Al12 Ta1, (001) slab, ≈8 Å thick, Al → Ti substitution at the outermost Al sites by DFT-PBE => average nearest-neighbor distance ⟨dNN⟩ 2.706 Å, height difference Δz between the highest and lowest atoms 6.788 Å, shortest interatomic distance between a substituted site and the remainder of the film 2.686 Å
(11-20)-oriented eta-Hf3N2 surface, 6.4 Å thick film by DFT-PBE => average nearest-neighbor distance ⟨dNN⟩ 2.143 Å, slab thickness between the outermost nuclei 4.764 Å, minimum distance between any two atoms 2.046 Å
(10-11)-oriented Ba2 P1 surface (space group R-3m), 11.7 Å thick film by DFT-PBEsol => average nearest-neighbor distance ⟨dNN⟩ 3.078 Å, slab thickness between the outermost nuclei 9.245 Å, minimum distance between any two atoms 3.019 Å
(100)-oriented Mo1 N1 Ta1 surface (space group P4/nmm), 4.6 Å thick film by DFT-PBE => average nearest-neighbor distance ⟨dNN⟩ 2.059 Å, slab thickness between the outermost nuclei 3.086 Å, minimum distance between any two atoms 1.996 Å
(11-20)-oriented Pb4 S2 Se3 Sn1 surface (space group R-3m), 4.3 Å thick film by DFT-PBE => average nearest-neighbor distance ⟨dNN⟩ 2.752 Å, slab thickness between the outermost nuclei 2.045 Å, minimum distance between any two atoms 2.731 Å
(0001)-oriented ilmenite-type magnesium metasilicate surface, 13.7 Å thick film by DFT-PBE => average nearest-neighbor distance ⟨dNN⟩ 1.825 Å, slab thickness between the outermost nuclei 12.02 Å, minimum distance between any two atoms 1.760 Å
As2 Bi2 Se3 Te3, two-dimensional crystal by DFT-PBEsol => average nearest-neighbor distance ⟨dNN⟩ 2.794 Å, height difference Δz between the highest and lowest atoms 7.209 Å, lattice parameter a 4.044 Å, b-axis length 6.979 Å, mean interatomic distance between arsenic and its 6 nearest neighbouring atoms 2.808 Å
AlGaAs2 (space group Cm), (010) surface, 9.9 Å film by DFT (LDA) => average nearest-neighbor distance ⟨dNN⟩ 2.418 Å, slab thickness between the outermost nuclei 8.360 Å, minimum distance between any two atoms 2.386 Å
Nb1 S1 Se1 (space group P63mc), two-dimensional crystal, 2 ML by PBE+D3(BJ) => average nearest-neighbor distance ⟨dNN⟩ 2.510 Å, height difference Δz between the highest and lowest atoms 9.420 Å, mean interlayer d-spacing 6.173 Å
(100)-oriented Al1 Mn1 Y1 surface (space group P4/nmm), 6.3 Å thick film by DFT-PBEsol => average nearest-neighbor distance ⟨dNN⟩ 2.566 Å, slab thickness between the outermost nuclei 4.335 Å, minimum distance between any two atoms 2.382 Å
(100)-oriented ordered InSb0.5As0.5 surface (space group P-4m2), 11.4 Å thick film by DFT-PBE => average nearest-neighbor distance ⟨dNN⟩ 2.744 Å, slab thickness between the outermost nuclei 9.870 Å, minimum distance between any two atoms 2.649 Å
sphalerite (zinc sulphide), (110) face, 5.8 Å thick film by DFT-PBE => average nearest-neighbor distance ⟨dNN⟩ 2.299 Å, slab thickness between the outermost nuclei 4.087 Å, minimum distance between any two atoms 2.274 Å
(010)-oriented ZrGa2-type TiAl2 surface, 17.9 Å thick film by DFT (LDA) => average nearest-neighbor distance ⟨dNN⟩ 2.680 Å, slab thickness between the outermost nuclei 16.13 Å, minimum distance between any two atoms 2.634 Å
rhombohedral bismuth iodide, two-dimensional crystal, 4 ML by PBE+D3(BJ) => average nearest-neighbor distance ⟨dNN⟩ 3.091 Å, height difference Δz between the highest and lowest atoms 24.31 Å, mean interlayer d-spacing 6.890 Å
(11-20)-oriented B3 P2 Sb1 surface (space group P3m1), 10.2 Å thick film by DFT-PBE => average nearest-neighbor distance ⟨dNN⟩ 1.989 Å, slab thickness between the outermost nuclei 9.650 Å, minimum distance between any two atoms 1.903 Å
(100)-oriented Ge1 Si1 W1 surface (space group I4mm), 4.9 Å thick film by DFT-PBEsol => average nearest-neighbor distance ⟨dNN⟩ 2.514 Å, slab thickness between the outermost nuclei 3.559 Å, minimum distance between any two atoms 2.415 Å